Sb2(SeO6)(SO4)2 [R-3] by r2SCAN+rVV10 → density 4.65 g/cm³, cohesive energy 4.03 eV/atom
orthorhombic CaRh3Si2 [Imma] by r2SCAN meta-GGA → density 7.06 g/cm³, energy above competing phases -19 meV/atom, cohesive energy 5.62 eV/atom, states at Fermi level 0.34 per eV per atom
CsNO3 [Pnma] by r2SCAN+rVV10 → density 3.65 g/cm³, cohesive energy 3.95 eV/atom [experimental value: CsNO3 (P31): density = 3685 kg/m³ (298 K)]
trigonal Au2Ti7N6 [P-3m1] by r2SCAN meta-GGA → density 8.14 g/cm³, energy above competing phases 23 meV/atom, cohesive energy 6.19 eV/atom, states at Fermi level 0.53 per eV per atom
hexagonal Sc4SbS3 [P63/mmc] by r2SCAN meta-GGA → density 4.26 g/cm³, energy above competing phases 38 meV/atom, cohesive energy 5.28 eV/atom, states at Fermi level 0.55 per eV per atom
tetragonal IrAuGa [P4mm] by r2SCAN meta-GGA → density 16.68 g/cm³, energy above competing phases 139 meV/atom, cohesive energy 4.62 eV/atom, states at Fermi level 0.31 per eV per atom
orthorhombic Ba35PtO36 [Amm2] by r2SCAN0 → density 6.38 g/cm³, energy above competing phases 42 meV/atom
monoclinic MgAuScO3 [P21/m] by r2SCAN meta-GGA → density 7.12 g/cm³, energy above competing phases 49 meV/atom, cohesive energy 5.51 eV/atom
tetragonal Li4CaCr3O12 [I-4] by r2SCAN meta-GGA → density 2.65 g/cm³, energy above competing phases 80 meV/atom, cohesive energy 4.83 eV/atom
Ni(BF4)F [P-1] by r2SCAN+U+rVV10 → density 3.43 g/cm³, energy above competing phases -7 meV/atom
MgSc2Se4 [R3m] by r2SCAN+rVV10 → density 4.11 g/cm³, cohesive energy 4.77 eV/atom
M-yttrium tantalate by r2SCAN meta-GGA → density 7.54 g/cm³, energy above competing phases -62 meV/atom, cohesive energy 7.47 eV/atom [experimental value: YTaO4 (phase not stated): density = 7.5 g/cm³ (Nb-activated phosphor)]
tetragonal K2HgGeS4 [I-42m] by r2SCAN meta-GGA → density 3.99 g/cm³, energy above competing phases 16 meV/atom, cohesive energy 3.11 eV/atom
MnNi12Ga2Sb [I4/mmm] by r2SCAN meta-GGA → density 9.22 g/cm³, energy above competing phases 17 meV/atom, cohesive energy 4.41 eV/atom, states at Fermi level 0.64 per eV per atom
Pb2TiOF6 [C2/m] by r2SCAN meta-GGA → density 6.69 g/cm³, energy above competing phases 48 meV/atom, cohesive energy 4.78 eV/atom
trigonal ErCuZn2O4 [P-3m1] by r2SCAN meta-GGA → density 6.70 g/cm³, energy above competing phases 33 meV/atom
tetragonal InTi2N2 [P4/nmm] by r2SCAN meta-GGA → density 6.06 g/cm³, energy above competing phases 145 meV/atom, cohesive energy 5.68 eV/atom, states at Fermi level 0.42 per eV per atom
orthorhombic TmHO [Pnma] by rev-vdW-DF2 → density 8.72 g/cm³, energy above competing phases -18 meV/atom
triclinic AlHf7Ge15O44(AsO4) [P1] by r2SCAN meta-GGA → density 5.39 g/cm³, energy above competing phases 77 meV/atom, cohesive energy 5.75 eV/atom
orthorhombic Mg4NiO5 [Ama2] by r2SCAN+U → density 4.15 g/cm³, energy above competing phases 79 meV/atom
Y2Pd6B [R-3m] by r2SCAN meta-GGA → density 9.42 g/cm³, energy above competing phases -43 meV/atom, cohesive energy 5.18 eV/atom, states at Fermi level 0.34 per eV per atom
Ruddlesden-Popper barium orthoplumbate by r2SCAN+rVV10 → density 7.37 g/cm³, energy above competing phases -21 meV/atom, cohesive energy 4.97 eV/atom [experimental value: density = 7.34 g/cm³ (tetragonal)]
tetragonal LiZr2Bi3 [P-4m2] by r2SCAN+rVV10 → density 9.24 g/cm³, energy above competing phases 112 meV/atom, cohesive energy 3.92 eV/atom, states at Fermi level 0.49 per eV per atom
tetragonal ZrTaRu2SbTe [P-4m2] by r2SCAN meta-GGA → density 9.97 g/cm³, energy above competing phases 43 meV/atom, cohesive energy 5.80 eV/atom
trigonal Ti3CdTlB4 [P3m1] by r2SCAN meta-GGA → density 7.41 g/cm³, cohesive energy 5.36 eV/atom, states at Fermi level 0.502 per eV per atom
Ti9Ta7N24 [R-3] by r2SCAN meta-GGA → density 7.66 g/cm³, energy above competing phases 86 meV/atom, cohesive energy 6.72 eV/atom, states at Fermi level 0.22 per eV per atom
rhombohedral Cu4Mg3TeO8 [R-3m] by r2SCAN+rVV10 → density 5.20 g/cm³, energy above competing phases 81 meV/atom, cohesive energy 4.57 eV/atom
NiPt2PbSb2 [P63/mmc] by r2SCAN meta-GGA → density 12.41 g/cm³, energy above competing phases 35 meV/atom, cohesive energy 4.32 eV/atom, states at Fermi level 0.50 per eV per atom
Sn2SbTe [R-3m] by r2SCAN+rVV10 → density 6.80 g/cm³, energy above competing phases 34 meV/atom, cohesive energy 3.17 eV/atom, states at Fermi level 0.56 per eV per atom
trigonal ZnBe3Te4 [P3m1] by r2SCAN+rVV10 → density 5.25 g/cm³, energy above competing phases 28 meV/atom, cohesive energy 3.37 eV/atom
CrZr2V2O12 [Pbcn] by r2SCAN meta-GGA → density 3.01 g/cm³, energy above competing phases -5 meV/atom, cohesive energy 6.20 eV/atom
tetragonal Ba4Bi2Se [I-42d] by r2SCAN meta-GGA → density 6.04 g/cm³, energy above competing phases 6 meV/atom, cohesive energy 3.69 eV/atom